Simulation summary

We ran PBEsol on r2SCAN+rVV10 geometries on an isolated slab with 6 metal-atom layers built from bulk P21/c ZrO2 in the (-111) orientation (bare, doped with 1 Si for Zr per 44 Å² cell, dopants in the middle layers) (remark: not checked against measurements) and found that its Si dopant formation energy with α-cristobalite as the source and m-ZrO2 as the sink is 1.995 eV per Si and its absolute value of the change in the vacuum potential jump on dopant incorporation is 0.40 eV.

When a freestanding HfO2 membrane with (101) faces and 6 cation layers, derived from the tetragonal P42/nmc polymorph (indexed on a 3.6 × 3.6 × 5.2 Å cell, bare, doped with 1 Si for Hf per 45 Å² cell, dopants in the outermost cation layer) is calculated with PBEsol on r2SCAN+rVV10 geometries (remark: not checked against measurements; the doped film is only metastable), the Si dopant formation energy with α-cristobalite as the source and m-HfO2 as the sink is 0.612 eV per Si and the change in vacuum-level discontinuity on dopant incorporation (surface near the dopants minus remote surface) is 0.13 eV.

When a free-standing (001) film of 6 cation layers cut from polar orthorhombic (Pca21) Hf0.5Zr0.5O2 (polar axis c, Hf and Zr in alternate planes, 1×2 cell, with 2 × (OH⁻ added on the positive face and H⁺ added on the negative face), doped with 1 Si for Hf per 53 Å² cell, dopants in the outermost cation layer at the polarization's positive face) is calculated with one-shot HSE06 on r2SCAN+rVV10 orbitals and geometries (remark: not checked against measurements), the Si dopant formation energy with α-cristobalite as the source and m-HfO2 as the sink is 0.375 eV per Si.